monoclinic HfO2(-111) chlorinated to 2.3 Cl/nm² at terminal sites and 6.9 Cl/nm² at bridging sites, reaction Cl* + HfCp(NMe2)3 → NMe2* + Hf(C5H5)Cl(NMe2)2 (HfCp(NMe2)3 = (cyclopentadienyl)tris(dimethylamido)hafnium), at a gas pressure of 10 Pa, in a 1.31 nm² simulation cell by transition-state theory on r2SCAN+rVV10 (remark: this method missed its lab check on sticking probabilities; includes the strain of a crowded layer) → Arrhenius activation energy of the reaction from the adsorbed state (250 °C) 1.94 eV, log10 of the prefactor of the reaction from the adsorbed state in s⁻¹ (250 °C) 10.9, log10 of the rate constant of the reaction from the adsorbed state in s⁻¹ (250 °C) -7.7, log10 of the reverse rate constant in s⁻¹ (250 °C) -6.5, log10 of the reaction probability per collision (250 °C) -20.6
bare Ru(0001), HfCl4 adsorbed on a full inhibitor layer of butyl(dimethylamino)dimethylsilane (bound by SiMe2(nBu)(NMe2) → SiC8H20N* + ½ H2; 1.9 per nm²), less one molecule per cell,, 1.57 nm² cell by r2SCAN+rVV10 (remark: not checked against measurements) → molecular adsorption energy (negative if bound) -3.36 eV